Computed values

Ru5Sn7 [I4mm] was studied in HSE06 hybrid DFT, where its E_f equals -0.2 eV per atom.
Within DFT-LDA, ε-titanium monoxide (remark: doubtful: the average over energy may be far from the value at the Fermi level itself, and can even change the other way) is found to have a DOS near E_F (about ±0.4 eV) of 0.275 states/eV per atom.
Within r2SCAN meta-GGA, a neutral vacancy on the Ge sublattice (site 3 of 15) in Ge15C [P1] (32-atom supercell, Ge-rich conditions) is found to have a formation enthalpy of 2.4 eV.
A slab model of the (001) surface of Ta4Mo (around 8 Å thick, {100} surface in the parent cubic setting, substitutional Nb on the outermost Ta sites) was studied in r2SCAN meta-GGA, where its DOS near E_F (about ±0.2 eV) equals 1.127 states/eV per atom.
Within r2SCAN meta-GGA, a neutral vacancy on the Hf sublattice (site 2 of 2) in Hf3ZrO8 [C2/m] (36-atom supercell, elemental reference states) is found to have a formation enthalpy of 18.5 eV.
The (010) surface of La2RuFeSi4 [Amm2] (10.5 Å film) was studied in GGA-PBEsol, where its surface energy σ equals 1.8 J m-2.
WSe3O12 [C2] was studied in GGA-PBEsol, where its ΔH_mix relative to SeO3 (P6322) and WO3 (P6322) equals -9.195 meV per atom.
Within r2SCAN meta-GGA, a neutral vacancy on the Se sublattice (site 1 of 2) in Cu2ZnSiSe3Te [Cm] (32-atom supercell, elemental reference states) is found to have a formation enthalpy of 2.9 eV.